First-principles data

formula; symmetry; theory; magnetic moment [μ_B/atom]
Mn3Fe2Ge3; P63/mcm; r²SCAN; 1.82
Au5Fe2Pd5; C2/m; r²SCAN; 0.00
Na2CuAlF7; Imma; r²SCAN; 0.00
AsO4Pd; C2/c; r²SCAN; 0.00
F6NiSc; R-3; r²SCAN+U; 0.00
RuSc8Zn2; C2/m; r²SCAN; 0.10
BiPuSe4Tl2; P2/m; r²SCAN+rVV10; 0.00
CCoLi3O7P; P21/m; r²SCAN+U; 0.00
CrRu5; Amm2; r²SCAN; 0.00
NiPdRh; Pmm2; r²SCAN; 0.64
O5PTc; C2/c; r²SCAN; 0.00
Co6Mn5Si; Immm; r²SCAN; 1.75
YFe2B2C; I4/mmm; r²SCAN; 0.00
Ce3Ru2Au2Si4; Immm; r²SCAN; 0.00
Cl6CsMgRu; P312; r²SCAN+rVV10; 0.00
CGePu3; P63/mmc; r²SCAN; 3.20